Calculated properties

With PW91, we obtain for Sr2OsH6 in Fm-3m a theoretical electronic band gap of 2.39 eV.
With GGA-PBE, we obtain for the (11-20) facet of 1H-AlCaSi (4.2 Å film) a surface energy per unit area of 1.01 J m-2.
Calculations on the (001) facet of bismuth selenide chloride (BiSeCl) in Pnma, #62 (11.2 Å film) with PBE+D4 yield an ionisation energy of 5.92 eV.
Calculations on Zn substituting for Al in InScAlN3 (indium scandium aluminum nitride) in P3m1, #156 (1 in 4) with GGA-PBE (remark: doubtful) yield a total magnetization of the cell of 0.411 Bohr magnetons and a maximum local spin moment of 0.029 Bohr magnetons.
Calculations on a 2D slab of LiAgReI6 (lithium silver rhenium iodide) in R3, #146 (1 layer) with rev-vdW-DF2 yield an average nearest-neighbour interatomic distance of 2.793 angstrom, a vertical height h between the lowest and highest atoms of 3.231 angstrom and a cell parameter a of 7.190 angstrom.
With DFT-LDA, we obtain for Ge7Si in Cm, #8 a density of states within about 0.4 eV of the Fermi energy of 0.072 states/eV per atom.
With DFT-LDA, we obtain for SSeZn2 in P-4m2, #115 a mass density of 4.985 g/cm3, an average nearest-neighbour interatomic distance of 2.336 angstrom, an average bond length from S to its 4 closest atoms of 2.315 angstrom and an average bond length from Se to its 4 closest atoms of 2.398 angstrom.
Calculations on LaY in R3m with GGA-PBE yield a density of states within about 0.2 eV of the Fermi energy of 1.544 states/eV per atom.
With r2SCAN meta-GGA, we obtain for As substituting for P (next to 4 Mo and 2 Ti) in TiMoP2 (titanium molybdenum phosphide) in Imm2, #44 (1 in 18) a density of states within about 0.4 eV of the Fermi energy of 0.280 states/eV per atom.
With DFT-LDA, we obtain for Al2AsSb in P-4m2, #115 a volume of 25.5 Å³/atom.
Calculations on the (11-20) facet of aluminum(III) oxide (Al2O3) in R-3, #148 (4.8 Å film) with DFT-LDA (remark: doubtful: it includes the strain energy of another functional's geometry) yield a surface energy per unit area of 2.04 J m-2. Measurements on Al2O3 (phase not stated) find a mean surface energy of 0.9 J/m².
With RPBE, we obtain for the (100) surface of LaPd2As2 in I4/mmm (12.7 Å film) (remark: doubtful: it includes the strain energy of another functional's geometry) a surface energy per unit area of 0.79 J m-2.
Calculations on WCoIr in Imma with rVV10 (remark: doubtful: the result may owe much to the strain of another method's geometry) yield a total magnetic moment per atom of 0.31 Bohr magnetons per atom.
With r2SCAN meta-GGA, we obtain for Pb substituting for Ga (site 4 of 5) in Ga5AlSb6 (gallium aluminum antimonide) in P3m1, #156 (1 in 15) a cell parameter a of 4.391 angstrom, a unit-cell parameter c of 21.34 angstrom, a mean distance between the dopant and its 4 nearest neighbours of 2.920 angstrom and a change in average atomic volume of 2.646 %.
Calculations on the (110) facet of FeCo2Pt3 intermetallic in P4/mmm, #123 (3.8 Å film) with GGA-PBEsol yield a total magnetic moment per atom of 1.42 Bohr magnetons per atom.
With GGA-PBE, we obtain for a neutral Ti interstitial in Hf2ZrTiO8 in I-4 (24-atom cell, from the pure elements) (remark: doubtful: it includes the strain energy of another functional's geometry) an energy of formation of 2.02 eV.